Computed values

MnP-type NiSi (space group Pnma), Ga substituting for Si, under -0.5% of biaxial strain in the (001) plane, 25% Ga by WC => density of states within about 0.4 eV of the Fermi energy 0.265 states/eV per atom
Mo4SeS3Te4, W substituting for Mo (next to 2 S, 1 Se and 3 Te) in a sheet, 1 in 16 by DFT (LDA) (remark: doubtful) => E_vac − E_CBM 4.74 eV